According to r²SCAN, a (100)-oriented surface of Au2Gd2Sn (P4/mbm, No. 127) (terminated by half a plane of Sn over Au) has a site-projected magnetic moment of the outermost Gd atoms of 7.12 Bohr magnetons.
According to r²SCAN, a (100)-oriented surface of F6MgNb (C2/m, No. 12) (terminated by half a plane of F over 2 F and MgNb) has a site-projected magnetic moment of the outermost Nb atoms of 0.43 Bohr magnetons.
At the r2SCAN+rVV10 level, the (101) surface of BaMnSbF (P4/nmm) (ending in Ba over MnF) shows a site-projected magnetic moment of the outermost Mn atoms of 4.21 Bohr magnetons.
According to r²SCAN, a (001)-oriented surface of CaCuO8P2Sr (P-1, No. 2) (terminated by Sr over 2 O) has a site-projected magnetic moment of the outermost Cu atoms of 0.69 Bohr magnetons.
At the r²SCAN level, a (01-12)-oriented surface of F9Ir2Ni (P321, No. 150) (terminated by IrF3 over F) shows a site-projected magnetic moment of the outermost Ni atoms of 1.67 Bohr magnetons.
At the r²SCAN level, a (010)-oriented surface of Cr2Cu5O10 (P-1, No. 2) (terminated by O (out of CuO) over O (out of CrO), Cr (out of CrO), O, Cu (out of CuO) and O) shows a site-projected magnetic moment of the outermost Cu atoms of 0.55 Bohr magnetons.
At the r2SCAN+rVV10 level, a (10-13)-oriented surface of 1T-Se2V (terminated by Se over Se, V and Se) shows a site-projected magnetic moment of the outermost V atoms of 0.76 Bohr magnetons.
According to r²SCAN, a (110)-oriented surface of kullerudite (NiSe2) (terminated by Se over Se and 2 Ni) has a site-projected magnetic moment of the outermost Ni atoms of 0.60 Bohr magnetons.
According to r²SCAN, the (103) surface of YMn2Ge2 (I4/mmm) (ending in Mn over Ge) has a site-projected magnetic moment of the outermost Mn atoms of 3.95 Bohr magnetons.
According to r²SCAN, a (011)-oriented surface of Co3Ga2Ge2 (Immm, No. 71) (terminated by Ga over Co) has a site-projected magnetic moment of the outermost Co atoms of 0.49 Bohr magnetons.
According to r²SCAN, a (01-1)-oriented surface of CuO4W (P-1, No. 2) (terminated by O over Cu) has a site-projected magnetic moment of the outermost Cu atoms of 0.58 Bohr magnetons.
According to r²SCAN, the (111) surface of Ni2FeGa (Fm-3m) (ending in half a plane of Ga over Ni) has a site-projected magnetic moment of the outermost Ni atoms of 0.54 Bohr magnetons and a site-projected magnetic moment of the outermost Fe atoms of 3.11 Bohr magnetons.
At the r2SCAN+rVV10 level, a (10-1)-oriented surface of GdH2NO5 (P21, No. 4) (terminated by half a plane of O over N (out of NO), O (out of GdO), O, Gd (out of GdO), O (out of NO), H, H, half a plane of O and 2 O) shows a site-projected magnetic moment of the outermost Gd atoms of 6.87 Bohr magnetons.
According to r²SCAN, a (101)-oriented surface of xenotime-type AsEuO4 (terminated by Eu over 2 O) has a site-projected magnetic moment of the outermost Eu atoms of 5.99 Bohr magnetons.
According to r²SCAN, a (111)-oriented surface of orthorhombic BMn2 (Fddd, No. 70) (terminated by Mn over 2 Mn) has a site-projected magnetic moment of the outermost Mn atoms of 3.73 Bohr magnetons.
According to r²SCAN, a (101)-oriented surface of CrP (Pnma, No. 62) (terminated by P over CrP) has a site-projected magnetic moment of the outermost Cr atoms of 2.69 Bohr magnetons.